N12 predicts that TaNb2RuN4 (space group P3m1, trigonal) (remark: doubtful: it includes the strain energy of another functional's geometry) has a formation enthalpy of -0.55 eV atom⁻¹.

r²SCAN gives HfMnAu4 (space group C2/m) a distance from manganese to the closest atom in its first coordination shell of 2.823 Å and a largest Mn–ligand distance in the first coordination shell of 2.943 Å.

PET-OMat-S (machine-learned potential) predicts that ordered Hf0.5Zr1.5TaN3 (space group P-6m2, hexagonal) has a bulk modulus B of 273 GPa.

SOGGA gives BiAlTe3 (space group P2_1/m, monoclinic) a formation enthalpy of -0.17 eV atom⁻¹.

GAM predicts that CeAgGe (space group P6_3mc, hexagonal) (remark: doubtful: it relaxed to a cell whose proportions differ from the given one's by over 8%) has a net magnetic moment μ of 0.40 μB per atom.

sX-LDA gives fluorite-type cobalt disilicide (space group Fm-3m, cubic) (remark: doubtful) a DOS near EF (about ±0.4 eV) of 0.271 states/eV per atom.

HSE06 gives AgCu2Al2 (space group P3m1, trigonal) a DOS near EF (about ±0.2 eV) of 0.211 states/eV per atom.

r²SCAN predicts that Ga6P2As3Sb (space group P-4m2) (+1% biaxial strain in the (001) plane) (remark: without LO-TO splitting) has a highest Γ-point phonon frequency of 354 cm^-1.

PET-OMAD-S (machine-learned potential) predicts that Ag2ZnSiS2Te2 (space group Fmm2, orthorhombic) has a volume of 24.4 A^3/atom.

PBEsol gives InAu2AsSe4 (space group P1, triclinic) (remark: doubtful) a static dielectric constant of 16.8.

LDA gives L12 ZrPt3 (ε_biax = +1.5% in the (001) plane) a DOS near EF (about ±0.2 eV) of 0.145 states/eV per atom, an E_strained − E_unstrained of 7.639 meV per atom and an avg. in-plane stress (+ = tension) of 5.308 GPa.

LDA gives InAl3P3Bi (space group P3m1) (at 1.5 GPa) a calculated energy band gap of 0.00 eV.